{"formula": "bare WC(0001), ending in W", "case": "recoil ejection of W from the surface, outermost W atom with 3 W-C bonds to the surface, 13.21 eV recoil along the outward surface normal, 0.88 nm² cell, 0 K, single trajectory", "xc": "r2SCAN molecular dynamics", "local magnetic moment in the atomic spheres of the W at 173.84 fs [μ_B]": 4.38, "local magnetic moment in the atomic spheres of the W at 231.03 fs [μ_B]": 4.48, "local magnetic moment in the atomic spheres of the W at 303.81 fs [μ_B]": 4.51}